Within LAK on r2SCAN geometries, an O atom (bonded to 2 Ga and 2 Zn; to 1 Ga and 3 Zn without the defect; 2.36 Å from the defect) at interstitial H (charge -1; as H on metal; nearest metals Ga at 1.7 Å, Zn at 1.7 Å, Zn at 2.8 Å, Ga at 3.1 Å and Zn at 3.2 Å) in InGaZnO4 in the amorphous state (remark: such values missed their lab check; a learned potential made the glass; usually not the lowest form at this charge) is found to have a quadrupole coupling C_Q of ¹⁷O of -1.86 MHz.
An O atom (bonded to 1 In and 2 Ga; 2.60 Å from the defect) at interstitial H (charge -1; as a hydroxyl; nearest metals Zn at 2.3 Å, In at 2.5 Å, Ga at 2.6 Å, In at 2.8 Å and In at 3.4 Å) in In-Ga-Zn oxide (amorphous, 3:2:1 metal atomic ratio) was studied in r²SCAN (remark: such values missed their lab check; a learned potential made the glass; it may ionize in a larger cell; metals trap two of the electrons, and in HSE06 such forms are almost never as stable as charge +1), where its quadrupole coupling C_Q of ¹⁷O equals 3.10 MHz and its field-gradient asymmetry η equals 0.67.